According to MACE-MPA-0 (machine-learned potential), γ-TiAl (P4/mmm) (-1% uniaxial strain along [100]) has a lowest optical phonon at the zone centre (negative if imaginary) of 225.5 cm⁻¹.
At the SevenNet-0 (machine-learned potential) level, ThAu₂Ge₂ (P4/nmm, No. 129) (remark: doubtful: it relaxed to a cell whose proportions differ from the given one's by over 8%) shows a lowest optical phonon at the zone centre (negative if imaginary) of 10.06 cm⁻¹.
At the HSE06 level, AlB₃Sb₂P₂ (Pmm2, No. 25) shows a calculated band gap of 0.0 eV.
According to r2SCAN, KScBr₄ (Cmmm, No. 65) ([001], [100] shear strain component = +1.5%) (remark: doubtful) has an electron effective mass of 1.83 m_e.
At the PBE level, W2CO (Cc) (at 4 GPa) shows a lattice constant a of 5.733 Å, a lattice constant b of 10.00 Å, a lattice constant c of 5.898 Å, a density of 15.54 g/cm³, a mean distance to the nearest neighbour of 2.161 Å and a shortest distance from O to its first shell of neighbours of 2.167 Å.
According to PBE, SmLa (R3̄m, No. 166) ([11̄00] axis strained by +1.5%, remaining dimensions unchanged) has a density of states within about 0.2 eV of the Fermi level of 4.454 states/eV per atom, a spin polarisation near the Fermi level of 64.79 %, a largest spin moment on one atom of 5.635 μB, an energy relative to the unstrained cell of 0.784 meV/atom and a uniaxial stress, positive in tension of 0.660 GPa.
According to r2SCAN, Zn₃Sb₂ (Pn3̄m, No. 224) (remark: doubtful) has a density of states within about 0.2 eV of the Fermi level of 0.273 states/eV per atom.
At the revPBE+D3(BJ) level, beta-Si₃N₄ (P6₃/m, No. 176) (starting from the P63 structure) shows an energy relative to the P63/m structure of 0.00 meV/atom.
According to GFN1-xTB (tight binding), SnSi₅C₄Ge₂ (P3m1, No. 156) ((101̄0) in-plane biaxial strain of +0.5%) has a volume of 15 Å³/atom.
At the B3LYP level, In₂Si₂O₇ (C2/m, No. 12) shows a calculated band gap of 4.8 eV.
According to LDA, CaZn₃O₄ (I4̄2m, No. 121) has a calculated smallest direct gap of 1.742 eV.
According to rSCAN, NaCl-type HgTe (R3̄m symmetry prior to optimization) (remark: doubtful: it includes the strain energy of another functional's geometry) has an energy relative to the P3221 structure of 102.3 meV/atom.
According to PBEsol, GeSn5N8 (R-3m) has a density of 7.277 g/cm³, a mean distance to the nearest neighbour of 2.080 Å, a lattice constant a of 6.319 Å, a lattice constant c of 15.41 Å and a mean distance from the Sn site to its first shell of neighbours of 2.145 Å.
According to SevenNet-l3i5 (machine-learned potential), Ge₆SiO₈ (P6₃mc, No. 186) has a volume of 17 Å³/atom.
According to PET-OMat-S (machine-learned potential), AgCu2Al3 (P4/mmm) has a formation energy of -0.1 eV/atom.
At the r2SCAN level, TiTaC₂ (Pmmn, No. 59) shows a volume of 11 Å³/atom.